With LAK on r²SCAN geometries, we obtain for an In atom (bonded to 5 O; 3.33 Å from the defect) at interstitial H (charge +1; as a hydroxyl; nearest metals Ga at 2.4 Å, In at 2.6 Å, Zn at 2.9 Å, In at 3.1 Å and In at 3.2 Å) in amorphous 5:1:6 indium-gallium-zinc oxide (remark: such values missed their lab check, which had only other elements; a learned potential made the glass; the sign means little, as η is near 1) a quadrupole coupling C_Q of ¹¹⁵In of 175 MHz.

Calculations on an In atom (bonded to 6 O; 3.81 Å from the defect) at an O vacancy holding two H (charge 0; as two H on metals; the missing O was bonded to 2 In and 2 Ga; nearest metals In at 1.9 Å, Ga at 2.1 Å, In at 2.1 Å, Ga at 2.9 Å and Ga at 3.4 Å) in amorphous indium-gallium oxide (2:1 In:Ga) with HSE06 on r²SCAN geometries (remark: such values missed their lab check, which had only other elements; a learned potential made the glass; includes a lasting rearrangement of the glass) yield a quadrupole coupling C_Q of ¹¹⁵In of 131 MHz.

With r2SCAN, we obtain for an In atom (bonded to 6 O; 2.81 Å from the defect) at interstitial H (charge -1; as H on metal; nearest metals Zn at 1.7 Å, In at 1.9 Å, In at 2.2 Å, In at 2.8 Å and In at 3.2 Å) in amorphous 3:1:2 indium-gallium-zinc oxide (remark: such values missed their lab check, which had only other elements; a learned potential made the glass; usually not the lowest form at this charge) a quadrupole coupling C_Q of ¹¹⁵In of -143 MHz and a field-gradient asymmetry η of 0.44.

Calculations on an In atom (bonded to 6 O at 2.10 to 2.32 Å) in amorphous 10:1:1 indium-gallium-zinc oxide (defect-free, quenched sample 6) with HSE06 on r²SCAN geometries (remark: such values missed their lab check, which had only other elements; a learned potential made the glass) yield a quadrupole coupling C_Q of ¹¹⁵In of 223 MHz.

Calculations on an In atom (neighbours O at 2.05, 2.08, 2.09, 2.13 and 2.61 Å; nearest metal Ga at 3.18 Å; 2.47 Å from the defect) at an O vacancy (charge +2; the missing O was bonded to 2 In, 1 Ga and 1 Zn; nearest metals In at 2.5 Å, Zn at 2.5 Å, In at 2.6 Å, Ga at 3.1 Å and Ga at 3.1 Å) in amorphous 3:2:1 indium-gallium-zinc oxide with r2SCAN (remark: such values missed their lab check, which had only other elements; a learned potential made the glass) yield a quadrupole coupling C_Q of ¹¹⁵In of -252 MHz and a field-gradient asymmetry η of 0.45.

With r2SCAN, we obtain for an In atom (with a share of the trapped electrons; neighbours O at 2.06, 2.14 and 2.21 Å; nearest metal In at 2.94 Å; 1.52 Å from the defect) at an O vacancy with one H 2.8 Å away (charge -1; as H on metal; the missing O was bonded to 3 In; the metals nearest to the vacant site are In at 1.5 Å, In at 1.9 Å, In at 2.3 Å, In at 2.8 Å and In at 3.4 Å) in amorphous indium-zinc oxide (5:1 In:Zn) (remark: such values missed their lab check, which had only other elements; a learned potential made the glass; metals trap two of the electrons, and in HSE06 such forms are almost never as stable as charge +1; the sign means little, as η is near 1) a quadrupole coupling C_Q of ¹¹⁵In of -221 MHz and a field-gradient asymmetry η of 0.95.

With r2SCAN, we obtain for an In atom (with a share of the trapped electrons; neighbours O at 2.13, 2.14, 2.15 and 2.45 Å; nearest metal Zn at 2.76 Å; 1.9 Å from the defect) at an O vacancy (charge 0; the missing O was bonded to 1 In and 2 Zn; nearest metals Zn at 1.4 Å, Zn at 1.7 Å, In at 1.9 Å, Zn at 3.4 Å and Zn at 3.5 Å) in amorphous In-Zn oxide (In:Zn = 1:1) (remark: such values missed their lab check, which had only other elements; a learned potential made the glass) a quadrupole coupling C_Q of ¹¹⁵In of 87 MHz and a field-gradient asymmetry η of 0.67.

Calculations on an In atom (bonded to 4 O; to 5 O without the defect; 2.14 Å from the defect) at an O vacancy holding one H (charge -1; as H on metal; the missing O was bonded to 2 In and 2 Zn; nearest metals Zn at 1.7 Å, Zn at 2.0 Å, In at 2.1 Å, In at 2.1 Å and In at 3.1 Å) in amorphous 1:1:2 indium-gallium-zinc oxide with LAK on r²SCAN geometries (remark: such values missed their lab check, which had only other elements; a learned potential made the glass; it may ionize in a larger cell; metals trap two of the electrons, and in HSE06 such forms are almost never as stable as charge +1) yield a quadrupole coupling C_Q of ¹¹⁵In of -178 MHz.

Calculations on an In atom (with a share of the trapped electrons; neighbours O at 2.15, 2.18, 2.19 and 2.32 Å; nearest metal In at 2.88 Å; 2.01 Å from the defect) at an O vacancy (charge 0; the missing O was bonded to 3 In; nearest metals In at 1.8 Å, In at 2.0 Å, In at 2.6 Å, In at 3.5 Å and In at 3.8 Å) in In2O3 (amorphous) with r2SCAN (remark: such values missed their lab check, which had only other elements; a learned potential made the glass; the structure isn't a minimum in HSE06; the sign means little, as η is near 1) yield a quadrupole coupling C_Q of ¹¹⁵In of 230 MHz and a field-gradient asymmetry η of 0.91.

Calculations on an In atom (neighbours O at 2.08, 2.08, 2.12, 2.13 and 2.34 Å; nearest metal In at 2.94 Å; 2.32 Å from the defect) at an O vacancy (charge +2; the missing O was bonded to 3 In; nearest metals In at 2.3 Å, In at 2.4 Å, In at 2.8 Å, In at 3.6 Å and In at 3.6 Å) in amorphous 4:1:1 indium-gallium-zinc oxide with LAK on r²SCAN geometries (remark: such values missed their lab check, which had only other elements; a learned potential made the glass; includes a lasting rearrangement of the glass) yield a quadrupole coupling C_Q of ¹¹⁵In of 273 MHz and a field-gradient asymmetry η of 0.06.

With LAK on r²SCAN geometries, we obtain for an In atom (bonded to 6 O; 3.29 Å from the defect) at interstitial H (charge -1; as H on metal; nearest metals Zn at 1.7 Å, Ga at 2.0 Å, In at 2.2 Å, In at 2.3 Å and Zn at 2.9 Å) in amorphous 2:3:1 indium-gallium-zinc oxide (remark: such values missed their lab check, which had only other elements; a learned potential made the glass; usually not the lowest form at this charge) a quadrupole coupling C_Q of ¹¹⁵In of 181 MHz.

Calculations on an In atom (bonded to 6 O; 2.50 Å from the defect) at interstitial H (charge -1; as a hydroxyl; nearest metals In at 2.5 Å, In at 2.5 Å, Zn at 2.9 Å, In at 2.9 Å and Zn at 3.0 Å) in amorphous 2:1:3 indium-gallium-zinc oxide with LAK on r²SCAN geometries (remark: such values missed their lab check, which had only other elements; a learned potential made the glass; metals trap two of the electrons, and in HSE06 such forms are almost never as stable as charge +1; includes a lasting rearrangement of the glass) yield a quadrupole coupling C_Q of ¹¹⁵In of 153 MHz.